Calculated properties

formula	space group	functional	calculated least direct gap [eV]
CdSnAsP	I2₁2₁2₁, no. 24	r2SCAN+rVV10	0.40